{"formula": "O-vacancy–2F complex near the interface of a Si4O5N2 overlayer on Si(001)", "case": "0.6 Å into the a-Si4O5N2 from interface 1", "xc": "HSE06", "remark": "one site in one model; its depth differs with its charge; not checked against measurements", "binding energy (positive if bound) relative to 2 separate atoms of interstitial F 4.7 Å into the amorphous Si4O5N2 (Fermi level at the VBM of Si) [eV]": 5.39, "binding energy (positive if bound) relative to 2 separate atoms of interstitial F 4.7 Å into the amorphous Si4O5N2 (Fermi level at mid-gap of Si) [eV]": 4.27, "binding energy (positive if bound) relative to 2 separate atoms of interstitial F 4.7 Å into the amorphous Si4O5N2 (Fermi level at the CBM of Si) [eV]": 3.14}
{"formula": "reaction SiH3Cl* → SiH3* + Cl* on Si-terminated tetragonal MoSi2(112) precovered with 9.7 CO per nm²", "case": "cell cross-section 1.24 nm^2", "xc": "RPBE//rev-vdW-DF2", "remark": "the layer has a lower arrangement that the search missed; the surface itself rearranges; counts from the reactant's rearranged layer; the top may be too high, as its layer is in a higher form than the reactant's; may include a further rebuilding of the surface; only an estimate, as no saddle converged", "ETS − E(gas-phase reactant) [eV]": 3.24}
{"formula": "zinc-blende SiGe", "sg": "F-43m", "case": "interstitial oxygen adjacent to interstitial fluorine, an ordered alloy, charge +1, Cs symmetry, local vibrational mode: the 5th highest of 5, in a phonon gap", "xc": "r2SCAN", "proportion of the vibrational mode's kinetic energy localised on the oxygen of the defect": 0.27, "fractional contribution to the mode kinetic energy from a Si neighbour 1.61 Å away from the O of the defect": 0.23, "proportion of the vibrational mode's kinetic energy localised on the fluorine of the defect": 0.14, "mode kinetic energy fraction on the larger contributor of 2 nearby Ge atoms": 0.10, "mode kinetic energy fraction on the smaller contributor of 2 nearby Ge atoms": 0.10, "fractional contribution to the mode kinetic energy from a Ge neighbour 1.84 Å away from the O of the defect": 0.04}
{"formula": "SiO2/Si(001) interface", "case": "Si atom (bonded to 1 O at 1.59 Å and 2 Si at 2.29 to 2.40 Å; bonded to the added O; 0.7 Å into the Si from the interface) at a Si dangling bond (backed by three Si, a model of the Pb1 centre) with added O (charge +1; 0.8 Å into the Si from the interface) in a stack", "xc": "HSE06", "remark": "one small model of the interface; the defect has rebonded away from its first site", "net charge on Si from ground-state IAO population analysis [e]": 0.75}
{"formula": "zinc-blende GaP", "sg": "F-43m", "case": "O on P's site next to interstitial H, charge +1, spin 1/2, about Cs symmetry, nucleus: P with 4 Ga at 2.33 to 2.36 Å, 2.33 Å from the atom with the most spin, mean of 2 alike", "xc": "PBEsol on HSE06 geometries", "remark": "this charge is never the stable one", "net spin within the atom's Voronoi cell [electrons]": 0.049}
{"formula": "3C-SiC", "sg": "F-43m", "case": "Sc on Si's site, net spin 0 μB at charge +1 and 1 μB at charge 0", "xc": "HISS", "remark": "the spin is unsure; may be a broken-symmetry spin state; such values missed their lab check", "vertical emission energy for radiative capture of an electron by the defect in charge state +1 [eV]": 1.94, "vertical optical ionization energy, hole to the valence band, initial charge state +1 [eV]": 0.82}
{"formula": "a single In adatom on monolayer 1T-PtSe2", "xc": "rev-vdW-DF2", "remark": "the same calculation in r2SCAN+rVV10 missed its lab check on metal adatoms", "adatom adsorption energy E_ads (gas-phase atom as zero, negative if bound) [eV]": -1.817}
{"formula": "reaction Pt(CH3)3(Cp)* → Pt(CH3)2(Cp)* + CH3* on Si-terminated PtSi(011) (axes b < a < c) precovered with 2.5 H per nm²", "case": "cell cross-section 1.58 nm^2", "xc": "harmonic transition-state theory on optB88-vdW//rev-vdW-DF2", "remark": "the same calculation in rev-vdW-DF2 missed its lab check on clean surfaces' barriers; only an estimate, as no saddle converged; may be too fast, as any rise to the separated fragments isn't counted", "200 °C forward rate constant, log10(k/s⁻¹)": 8.9, "300 °C forward rate constant, log10(k/s⁻¹)": 9.6, "400 °C forward rate constant, log10(k/s⁻¹)": 10.1}
{"formula": "reaction SiHCl3* → SiCl3* + H* on Si-terminated CoSi2(111) precovered with 1.8 PF3 per nm²", "case": "cell cross-section 1.12 nm^2", "xc": "RPBE//rev-vdW-DF2", "remark": "DFT didn't follow the whole path; the reactant is unbound in this method, so this means little", "activation energy from the adsorbed reactant [eV]": 0.82}
{"formula": "O vacancy near the HfO2/SiO2/Si0.5Ge0.5(001) interface (Si0.5Ge0.5 strained to Si)", "case": "0.3 Å into the Si0.5Ge0.5 from interface 1, the upper (001) face of Si0.5Ge0.5 against SiO2, total charge 0, reaction: Si-Si + HF → Si-F + H-Si", "xc": "HSE06", "remark": "one path at one site in one model; an end point may not be fully relaxed; not checked against measurements", "IS energy referenced to the separated reactants, neutral site and gas-phase HF [eV]": 0.56, "final-state energy, EFS, with the bare neutral site and HF in the gas phase as the energy zero [eV]": -0.12}
{"formula": "silicon", "sg": "Fd-3m", "case": "V substituting for Si at an undissociated 60° dislocation, Burgers vector 1/2⟨110⟩, line along ⟨110⟩, glide plane (111), core structure: glide set, with a 5/7 ring and its core atoms paired along the line, one defect per 15.4 Å of line", "xc": "dielectric-dependent r²SCAN hybrid on r²SCAN geometries", "remark": "the same calculation in r2SCAN missed its lab check", "Eb to the dislocation (Eb > 0 attractive), EF at midgap, q_core = 0, q_bulk = -1 [eV]": 1.14}
{"formula": "H-covered Ge(111) with one adatom bound to each topmost Ge", "case": "etch step (*Ge)GeBr3 + HF(g) + H2O(g) → *GeH + GeBr3F(g) + H2O(g) (HF breaking the last Ge-Ge back bond, with H2O as the proton's relay), supercell cross-section 1.25 nm²", "xc": "r²SCAN+rVV10", "zero-point contribution to the activation barrier measured from the adsorbed reactant [eV]": -0.13, "zero-point vibrational energy (ZPVE) contribution to the transition state energy relative to isolated reactants [eV]": 0.03, "vibrational zero-point term in the energy of co-adsorption of both unreacted molecules [eV]": 0.16, "ΔZPE of reaction (isolated reactants to isolated products) [eV]": 0.00}